Calculated properties

monoclinic BaFe₄P₄Zr (C2/m) (under biaxial strain of +1.6% in the (100) plane, other dimensions fixed) was studied in PBE, where its average nearest-neighbor distance equals 2.372 angstrom, its shortest Zr–neighbor distance in the first coordination shell equals 3.042 angstrom and its maximum distance from Zr to its first-shell neighbors equals 3.151 angstrom.